According to r²SCAN, orthorhombic CaAgVO4 (space group Pnma) has a rms displacement at 298 K (Ag, a) of 0.117 Å, a rms displacement at 298 K (Ag, b) of 0.216 Å, a rms displacement at 298 K (Ag, c) of 0.122 Å, a rms displacement at 298 K (Ca, a) of 0.083 Å, a rms displacement at 298 K (Ca, b) of 0.100 Å and a rms displacement at 298 K (Ca, c) of 0.099 Å.
At the r²SCAN level, rhombohedral CuAlF6 (space group R-3) shows a rms displacement at 298 K (Cu, c) of 0.060 Å, a rms displacement at 298 K (Cu, perpendicular to c) of 0.062 Å, a rms displacement at 298 K (Al, c) of 0.063 Å, a rms displacement at 298 K (Al, perpendicular to c) of 0.066 Å, a rms displacement at 298 K (F, c) of 0.090 Å and a rms displacement at 298 K (F, perpendicular to c) of 0.086 Å.
According to r²SCAN, monoclinic Ca5P8 (space group C2/m) has a rms displacement at 298 K (Ca, a) of 0.101 Å, a rms displacement at 298 K (Ca, b) of 0.094 Å, a rms displacement at 298 K (Ca, c) of 0.104 Å, a rms displacement at 298 K (P, a) of 0.083 Å, a rms displacement at 298 K (P, b) of 0.084 Å and a rms displacement at 298 K (P, c) of 0.086 Å.
According to r2SCAN+rVV10, monoclinic MnGeSe4 (space group P2/m) has a rms displacement at 298 K (Mn, a) of 0.079 Å, a rms displacement at 298 K (Mn, b) of 0.084 Å, a rms displacement at 298 K (Mn, c) of 0.119 Å, a rms displacement at 298 K (Ge, a) of 0.090 Å, a rms displacement at 298 K (Ge, b) of 0.089 Å and a rms displacement at 298 K (Ge, c) of 0.133 Å.
At the r²SCAN level, Ca3Ga2P4 (space group C2/c) shows a rms displacement at 298 K (Ca, a) of 0.097 Å, a rms displacement at 298 K (Ca, b) of 0.094 Å, a rms displacement at 298 K (Ca, c) of 0.132 Å, a rms displacement at 298 K (Ga, a) of 0.089 Å, a rms displacement at 298 K (Ga, b) of 0.085 Å and a rms displacement at 298 K (Ga, c) of 0.089 Å.
According to r²SCAN, monoclinic Ho(SeO3)F (space group P21/c) has a rms displacement at 298 K (Ho, a) of 0.068 Å, a rms displacement at 298 K (Ho, b) of 0.074 Å, a rms displacement at 298 K (Ho, c) of 0.072 Å, a rms displacement at 298 K (Se, a) of 0.068 Å, a rms displacement at 298 K (Se, b) of 0.074 Å and a rms displacement at 298 K (Se, c) of 0.081 Å.
At the r2SCAN+U level, orthorhombic YMnO3 shows a rms displacement at 298 K (O, a) of 0.078 Å, a rms displacement at 298 K (O, b) of 0.075 Å and a rms displacement at 298 K (O, c) of 0.074 Å.
According to r²SCAN, Rb3CuO2 (space group P21/c) has a rms displacement at 298 K (Rb, a) of 0.150 Å, a rms displacement at 298 K (Rb, b) of 0.159 Å, a rms displacement at 298 K (Rb, c) of 0.148 Å, a rms displacement at 298 K (Cu, a) of 0.130 Å, a rms displacement at 298 K (Cu, b) of 0.129 Å and a rms displacement at 298 K (Cu, c) of 0.126 Å.
At the r²SCAN level, CaTm2S4 (space group Pnma) shows a rms displacement at 298 K (S, a) of 0.085 Å, a rms displacement at 298 K (S, b) of 0.082 Å and a rms displacement at 298 K (S, c) of 0.089 Å.
At the r²SCAN level, tetragonal AgZn2AlSe4 (space group I-42m) shows a rms displacement at 298 K (Ag, c) of 0.157 Å, a rms displacement at 298 K (Ag, perpendicular to c) of 0.153 Å, a rms displacement at 298 K (Zn, c) of 0.122 Å, a rms displacement at 298 K (Zn, perpendicular to c) of 0.119 Å, a rms displacement at 298 K (Al, c) of 0.097 Å and a rms displacement at 298 K (Al, perpendicular to c) of 0.103 Å.
At the r2SCAN+rVV10 level, orthorhombic SiAsSe (space group Pnna) shows a rms displacement at 298 K (Si, a) of 0.095 Å, a rms displacement at 298 K (Si, b) of 0.095 Å, a rms displacement at 298 K (Si, c) of 0.124 Å, a rms displacement at 298 K (As, a) of 0.099 Å, a rms displacement at 298 K (As, b) of 0.100 Å and a rms displacement at 298 K (As, c) of 0.119 Å.
At the r²SCAN level, monoclinic Ag2Zn3F8 (space group C2/m) shows a rms displacement at 298 K (Ag, a) of 0.139 Å, a rms displacement at 298 K (Ag, b) of 0.170 Å, a rms displacement at 298 K (Ag, c) of 0.173 Å, a rms displacement at 298 K (Zn, a) of 0.162 Å, a rms displacement at 298 K (Zn, b) of 0.121 Å and a rms displacement at 298 K (Zn, c) of 0.120 Å.
According to r2SCAN+rVV10, RbBaPS4 (space group Pnma) has a rms displacement at 298 K (P, a) of 0.125 Å, a rms displacement at 298 K (P, b) of 0.106 Å, a rms displacement at 298 K (P, c) of 0.112 Å, a rms displacement at 298 K (S, a) of 0.149 Å, a rms displacement at 298 K (S, b) of 0.139 Å and a rms displacement at 298 K (S, c) of 0.134 Å.
At the r²SCAN level, orthorhombic YCu3O2(SeO3)2Cl (space group Pmmn) shows a rms displacement at 298 K (O, a) of 0.111 Å, a rms displacement at 298 K (O, b) of 0.106 Å and a rms displacement at 298 K (O, c) of 0.095 Å.
According to r²SCAN, monoclinic DyP5 (space group P21/m) has a rms displacement at 298 K (Dy, a) of 0.087 Å, a rms displacement at 298 K (Dy, b) of 0.075 Å, a rms displacement at 298 K (Dy, c) of 0.074 Å, a rms displacement at 298 K (P, a) of 0.086 Å, a rms displacement at 298 K (P, b) of 0.081 Å and a rms displacement at 298 K (P, c) of 0.081 Å.
At the r²SCAN level, orthorhombic Sr3MgGe2 (space group Ibam) shows a rms displacement at 298 K (Ge, a) of 0.109 Å, a rms displacement at 298 K (Ge, b) of 0.113 Å and a rms displacement at 298 K (Ge, c) of 0.116 Å.
According to r²SCAN, monoclinic HoP5 (space group P21/m) has a rms displacement at 298 K (Ho, a) of 0.086 Å, a rms displacement at 298 K (Ho, b) of 0.075 Å, a rms displacement at 298 K (Ho, c) of 0.074 Å, a rms displacement at 298 K (P, a) of 0.085 Å, a rms displacement at 298 K (P, b) of 0.080 Å and a rms displacement at 298 K (P, c) of 0.081 Å.
At the r²SCAN level, rhombohedral Sr2BiIn3O8 (space group R3m) shows a rms displacement at 298 K (Sr, c) of 0.085 Å, a rms displacement at 298 K (Sr, perpendicular to c) of 0.091 Å, a rms displacement at 298 K (Bi, c) of 0.085 Å, a rms displacement at 298 K (Bi, perpendicular to c) of 0.086 Å, a rms displacement at 298 K (In, c) of 0.088 Å and a rms displacement at 298 K (In, perpendicular to c) of 0.077 Å.
At the r2SCAN+rVV10 level, triclinic FrCmCl4 (space group P-1) shows a rms displacement at 298 K (Fr, a) of 0.201 Å, a rms displacement at 298 K (Fr, b) of 0.156 Å, a rms displacement at 298 K (Fr, c) of 0.142 Å, a rms displacement at 298 K (Cm, a) of 0.137 Å, a rms displacement at 298 K (Cm, b) of 0.119 Å and a rms displacement at 298 K (Cm, c) of 0.122 Å.
At the r2SCAN+U level, monoclinic CaNi3(P2O7)2 (space group P21/c) shows a rms displacement at 298 K (P, a) of 0.063 Å, a rms displacement at 298 K (P, b) of 0.066 Å, a rms displacement at 298 K (P, c) of 0.061 Å, a rms displacement at 298 K (O, a) of 0.084 Å, a rms displacement at 298 K (O, b) of 0.083 Å and a rms displacement at 298 K (O, c) of 0.085 Å.
According to r²SCAN, triclinic CaGe2O5 has a rms displacement at 298 K (O, a) of 0.075 Å, a rms displacement at 298 K (O, b) of 0.075 Å and a rms displacement at 298 K (O, c) of 0.080 Å.
At the r²SCAN level, Cu4P3Se4 (space group P-1) shows a rms displacement at 298 K (Se, a) of 0.110 Å, a rms displacement at 298 K (Se, b) of 0.102 Å and a rms displacement at 298 K (Se, c) of 0.108 Å.
According to r2SCAN+U, monoclinic Ni3PtO2(BO3)2 (space group C2/m) has a rms displacement at 298 K (Ni, a) of 0.065 Å, a rms displacement at 298 K (Ni, b) of 0.067 Å, a rms displacement at 298 K (Ni, c) of 0.063 Å, a rms displacement at 298 K (Pt, a) of 0.049 Å, a rms displacement at 298 K (Pt, b) of 0.048 Å and a rms displacement at 298 K (Pt, c) of 0.048 Å.
At the r²SCAN level, monoclinic Gd(SO4)Cl (space group P21/c) shows a rms displacement at 298 K (Gd, a) of 0.085 Å, a rms displacement at 298 K (Gd, b) of 0.081 Å, a rms displacement at 298 K (Gd, c) of 0.079 Å, a rms displacement at 298 K (S, a) of 0.076 Å, a rms displacement at 298 K (S, b) of 0.073 Å and a rms displacement at 298 K (S, c) of 0.077 Å.